DFT results

When O vacancy with added F near the amorphous SiO₂/amorphous InGaZnO₄ interface (model 2) (0.5 Å into the amorphous SiO2 from interface 2) is calculated with HISS (remark: one site in one model; includes a wider rearrangement of the stack; not checked against measurements), the dissociation energy for release of a free F atom, defect charge q = +1 in both initial and final states is 6.82 eV, the binding energy of F relative to a free F atom (positive if bound), Fermi level at the VBM of amorphous InGaZnO₄ is 3.22 eV, the fluorine binding energy (positive when bound, relative to the free atom) for a midgap Fermi level in amorphous InGaZnO₄ is 4.99 eV and the binding energy of F relative to a free F atom (positive if bound), Fermi level at the CBM of amorphous InGaZnO₄ is 6.19 eV.
When defect complex of an oxygen vacancy and an added fluorine atom near the a-Al₂O₃/a-InGaZnO₄ heterointerface (0.6 Å into the amorphous Al2O3 from interface 1) is calculated with DFT-r2SCAN (remark: one site in one model; a lower structure may be missing; not checked against measurements), the binding energy of F relative to a free F atom (positive if bound), Fermi level at the VBM of amorphous InGaZnO₄ is 3.19 eV, the fluorine binding energy (positive when bound, relative to the free atom) for a midgap Fermi level in amorphous InGaZnO₄ is 3.94 eV and the binding energy of F relative to a free F atom (positive if bound), Fermi level at the CBM of amorphous InGaZnO₄ is 4.70 eV.